Within DD-PBE0 on HSE06 geometries, a N atom occupying an O lattice site complexed with an Y atom occupying a La lattice site (N(O)–Y(La)) in hexagonal lanthanum(III) oxide (P-3m1) (charge 0, spin 1/2, on the O site with 6 La at a mean 2.73 Å, about Cs symmetry, nucleus: La with 6 O at 2.36 to 2.72 Å and 1 N at 2.71 Å, 2.71 Å from the atom with the most spin, mean of 2 alike) (remark: the isotropic part lacks core polarization) is found to have an isotropic ¹³⁹La hyperfine coupling a of 23.2 MHz and an axial ¹³⁹La hyperfine coupling b (A∥ = a + 2b) of 14.5 MHz.